tetragonal Mn2RuSn in I-4m2, 119Sn nuclear gamma resonance (NGR) spectrum / DFT (r2SCAN) / isomer shift (IS) at the Sn site relative to CaSnO3 or SnO2 1.39 mm/s / nuclear quadrupole splitting of Sn 0.31 mm/s / main component V_zz of the EFG tensor at Sn -3.78 ×10²¹ V/m² / η_Q(Sn) 0.00
monoclinic Cu3P7Sn in P2_1/m, 119Sn nuclear gamma resonance (NGR) spectrum / DFT (r2SCAN) / isomer shift (IS) at the Sn site relative to CaSnO3 or SnO2 1.97 mm/s / nuclear quadrupole splitting of Sn 1.16 mm/s / main component V_zz of the EFG tensor at Sn -13.6 ×10²¹ V/m² / η_Q(Sn) 0.45
trigonal Br6KNaSn in P-31c, 119Sn nuclear gamma resonance (NGR) spectrum / r²SCAN+rVV10 / isomer shift (IS) at the Sn site relative to CaSnO3 or SnO2 1.02 mm/s / nuclear quadrupole splitting of Sn 0.03 mm/s / main component V_zz of the EFG tensor at Sn -0.34 ×10²¹ V/m² / η_Q(Sn) 0.00
orthorhombic Ga3Mg8Sn2 in Cmmm, 119Sn nuclear gamma resonance (NGR) spectrum / DFT (r2SCAN) / isomer shift (IS) at the Sn site relative to CaSnO3 or SnO2 1.87 mm/s / nuclear quadrupole splitting of Sn -0.71 mm/s / main component V_zz of the EFG tensor at Sn 8.58 ×10²¹ V/m² / η_Q(Sn) 0.13
hexagonal AlSnTi6 in P-6m2, 119Sn nuclear gamma resonance (NGR) spectrum / DFT (r2SCAN) / isomer shift (IS) at the Sn site relative to CaSnO3 or SnO2 1.49 mm/s / nuclear quadrupole splitting of Sn 0.11 mm/s / main component V_zz of the EFG tensor at Sn -1.33 ×10²¹ V/m² / η_Q(Sn) 0.00
Zr4InSnN2 in P-6m2, 119Sn Mössbauer spectrum / DFT (r2SCAN) / isomer shift (IS) at the Sn site relative to CaSnO3 or SnO2 2.01 mm/s / nuclear quadrupole splitting of Sn 2.31 mm/s / main component V_zz of the EFG tensor at Sn -27.8 ×10²¹ V/m² / η_Q(Sn) 0.00
rhombohedral GeSn3Te4Y8 in R-3m, 119Sn nuclear gamma resonance (NGR) spectrum / r²SCAN+rVV10 / isomer shift (IS) at the Sn site relative to CaSnO3 or SnO2 1.89 mm/s / nuclear quadrupole splitting of Sn -0.17 mm/s / main component V_zz of the EFG tensor at Sn 1.96 ×10²¹ V/m² / η_Q(Sn) 0.58
CaAg2Sn2 in I4/mmm, 119Sn Mössbauer spectrum / DFT (r2SCAN) / isomer shift (IS) at the Sn site relative to CaSnO3 or SnO2 1.88 mm/s / nuclear quadrupole splitting of Sn -0.34 mm/s / main component V_zz of the EFG tensor at Sn 4.10 ×10²¹ V/m² / η_Q(Sn) 0.00
CaY2SnO6 in R3, 119Sn Mössbauer spectrum / DFT (r2SCAN) / isomer shift (IS) at the Sn site relative to CaSnO3 or SnO2 0.17 mm/s / nuclear quadrupole splitting of Sn -0.10 mm/s / main component V_zz of the EFG tensor at Sn 1.19 ×10²¹ V/m² / η_Q(Sn) 0.00
SrLa2SnN in P4/mmm, 119Sn Mössbauer spectrum / r²SCAN+rVV10 / isomer shift (IS) at the Sn site relative to CaSnO3 or SnO2 1.75 mm/s / nuclear quadrupole splitting of Sn -0.16 mm/s / main component V_zz of the EFG tensor at Sn 1.91 ×10²¹ V/m² / η_Q(Sn) 0.00
rhombohedral Ni4Sn2YZn in R-3m, 119Sn nuclear gamma resonance (NGR) spectrum / DFT (r2SCAN) / isomer shift (IS) at the Sn site relative to CaSnO3 or SnO2 1.49 mm/s / nuclear quadrupole splitting of Sn -0.82 mm/s / main component V_zz of the EFG tensor at Sn 9.87 ×10²¹ V/m² / η_Q(Sn) 0.00
tetragonal HfMg2Rh4Sn in P4/mmm, 119Sn nuclear gamma resonance (NGR) spectrum / DFT (r2SCAN) / isomer shift (IS) at the Sn site relative to CaSnO3 or SnO2 1.23 mm/s / nuclear quadrupole splitting of Sn 0.01 mm/s / main component V_zz of the EFG tensor at Sn -0.137 ×10²¹ V/m² / η_Q(Sn) 0.00
hexagonal AgErSn in P6_3mc, 119Sn nuclear gamma resonance (NGR) spectrum / DFT (r2SCAN) / isomer shift (IS) at the Sn site relative to CaSnO3 or SnO2 1.67 mm/s / nuclear quadrupole splitting of Sn -0.47 mm/s / main component V_zz of the EFG tensor at Sn 5.72 ×10²¹ V/m² / η_Q(Sn) 0.00
orthorhombic Ca2H2SnSr in Cmcm, 119Sn nuclear gamma resonance (NGR) spectrum / DFT (r2SCAN) / isomer shift (IS) at the Sn site relative to CaSnO3 or SnO2 1.77 mm/s / nuclear quadrupole splitting of Sn 0.69 mm/s / main component V_zz of the EFG tensor at Sn -8.03 ×10²¹ V/m² / η_Q(Sn) 0.43
tetragonal Ag2SnTe4Zn in I-4, 119Sn nuclear gamma resonance (NGR) spectrum / r²SCAN+rVV10 / isomer shift (IS) at the Sn site relative to CaSnO3 or SnO2 1.95 mm/s / nuclear quadrupole splitting of Sn 0.03 mm/s / main component V_zz of the EFG tensor at Sn -0.39 ×10²¹ V/m² / η_Q(Sn) 0.00
PtSn4-type IrSn4, 119Sn nuclear gamma resonance (NGR) spectrum / DFT (r2SCAN) / isomer shift (IS) at the Sn site relative to CaSnO3 or SnO2 2.19 mm/s / nuclear quadrupole splitting of Sn -0.99 mm/s / main component V_zz of the EFG tensor at Sn 11.1 ×10²¹ V/m² / η_Q(Sn) 0.71
tetragonal Ca2Ga3SnZn4 in P-4m2, 119Sn nuclear gamma resonance (NGR) spectrum / DFT (r2SCAN) / isomer shift (IS) at the Sn site relative to CaSnO3 or SnO2 1.99 mm/s / nuclear quadrupole splitting of Sn 0.92 mm/s / main component V_zz of the EFG tensor at Sn -11.1 ×10²¹ V/m² / η_Q(Sn) 0.00
tetragonal Cu2MgSe4Sn in P-42m, 119Sn nuclear gamma resonance (NGR) spectrum / DFT (r2SCAN) / isomer shift (IS) at the Sn site relative to CaSnO3 or SnO2 1.92 mm/s / nuclear quadrupole splitting of Sn -0.02 mm/s / main component V_zz of the EFG tensor at Sn 0.26 ×10²¹ V/m² / η_Q(Sn) 0.00
monoclinic N2SnTe2 in C2/m, 119Sn nuclear gamma resonance (NGR) spectrum / r²SCAN+rVV10 / isomer shift (IS) at the Sn site relative to CaSnO3 or SnO2 1.67 mm/s / nuclear quadrupole splitting of Sn 0.03 mm/s / main component V_zz of the EFG tensor at Sn -0.33 ×10²¹ V/m² / η_Q(Sn) 0.38
orthorhombic Ba3P4Sn in Pnma, 119Sn nuclear gamma resonance (NGR) spectrum / r²SCAN+rVV10 / isomer shift (IS) at the Sn site relative to CaSnO3 or SnO2 1.71 mm/s / nuclear quadrupole splitting of Sn -0.96 mm/s / main component V_zz of the EFG tensor at Sn 10.6 ×10²¹ V/m² / η_Q(Sn) 0.79
Li2SnF6 in P42/mnm, 119Sn Mössbauer spectrum / DFT (r2SCAN) / isomer shift (IS) at the Sn site relative to CaSnO3 or SnO2 -0.29 mm/s / nuclear quadrupole splitting of Sn 0.36 mm/s / main component V_zz of the EFG tensor at Sn -4.26 ×10²¹ V/m² / η_Q(Sn) 0.43
monoclinic Mn2O8SnSr2 in C2/m, 119Sn nuclear gamma resonance (NGR) spectrum / DFT (r2SCAN) / isomer shift (IS) at the Sn site relative to CaSnO3 or SnO2 0.27 mm/s / nuclear quadrupole splitting of Sn -1.08 mm/s / main component V_zz of the EFG tensor at Sn 11.6 ×10²¹ V/m² / η_Q(Sn) 0.88
hexagonal NbSnTe2 in P-6m2, 119Sn nuclear gamma resonance (NGR) spectrum / r²SCAN+rVV10 / isomer shift (IS) at the Sn site relative to CaSnO3 or SnO2 3.15 mm/s / nuclear quadrupole splitting of Sn -0.82 mm/s / main component V_zz of the EFG tensor at Sn 9.89 ×10²¹ V/m² / η_Q(Sn) 0.00
BaMgSnSb2 in Cmc21, 119Sn Mössbauer spectrum / r²SCAN+rVV10 / isomer shift (IS) at the Sn site relative to CaSnO3 or SnO2 3.07 mm/s / nuclear quadrupole splitting of Sn 0.70 mm/s / main component V_zz of the EFG tensor at Sn -8.43 ×10²¹ V/m² / η_Q(Sn) 0.15
monoclinic PtSc2Sn in P2_1/m, 119Sn nuclear gamma resonance (NGR) spectrum / DFT (r2SCAN) / isomer shift (IS) at the Sn site relative to CaSnO3 or SnO2 1.80 mm/s / nuclear quadrupole splitting of Sn -0.94 mm/s / main component V_zz of the EFG tensor at Sn 11.2 ×10²¹ V/m² / η_Q(Sn) 0.20
SrPdSnSi2 in I4mm, 119Sn Mössbauer spectrum / DFT (r2SCAN) / isomer shift (IS) at the Sn site relative to CaSnO3 or SnO2 1.97 mm/s / nuclear quadrupole splitting of Sn 0.64 mm/s / main component V_zz of the EFG tensor at Sn -7.67 ×10²¹ V/m² / η_Q(Sn) 0.00
rhombohedral AlAu2Sn in R-3m, 119Sn nuclear gamma resonance (NGR) spectrum / DFT (r2SCAN) / isomer shift (IS) at the Sn site relative to CaSnO3 or SnO2 2.56 mm/s / nuclear quadrupole splitting of Sn 0.70 mm/s / main component V_zz of the EFG tensor at Sn -8.50 ×10²¹ V/m² / η_Q(Sn) 0.00
hexagonal O8Sn3Zn2 in P6_3mc, 119Sn nuclear gamma resonance (NGR) spectrum / DFT (r2SCAN) / isomer shift (IS) at the Sn site relative to CaSnO3 or SnO2 0.24 mm/s / nuclear quadrupole splitting of Sn -0.84 mm/s / main component V_zz of the EFG tensor at Sn 10.0 ×10²¹ V/m² / η_Q(Sn) 0.23
antiperovskite CFe3Sn, 119Sn nuclear gamma resonance (NGR) spectrum / DFT (r2SCAN) / isomer shift (IS) at the Sn site relative to CaSnO3 or SnO2 1.46 mm/s / nuclear quadrupole splitting of Sn -0.28 mm/s / main component V_zz of the EFG tensor at Sn 3.40 ×10²¹ V/m² / η_Q(Sn) 0.00
monoclinic Sb5SnY6 in C2/m, 119Sn nuclear gamma resonance (NGR) spectrum / r²SCAN+rVV10 / isomer shift (IS) at the Sn site relative to CaSnO3 or SnO2 1.96 mm/s / nuclear quadrupole splitting of Sn -0.13 mm/s / main component V_zz of the EFG tensor at Sn 1.57 ×10²¹ V/m² / η_Q(Sn) 0.03
orthorhombic BaF4Sn in Amm2, 119Sn nuclear gamma resonance (NGR) spectrum / DFT (r2SCAN) / isomer shift (IS) at the Sn site relative to CaSnO3 or SnO2 3.77 mm/s / nuclear quadrupole splitting of Sn 0.78 mm/s / main component V_zz of the EFG tensor at Sn -9.38 ×10²¹ V/m² / η_Q(Sn) 0.12
orthorhombic Ga5SnZn2 in Immm, 119Sn nuclear gamma resonance (NGR) spectrum / DFT (r2SCAN) / isomer shift (IS) at the Sn site relative to CaSnO3 or SnO2 2.92 mm/s / nuclear quadrupole splitting of Sn -0.19 mm/s / main component V_zz of the EFG tensor at Sn 2.18 ×10²¹ V/m² / η_Q(Sn) 0.64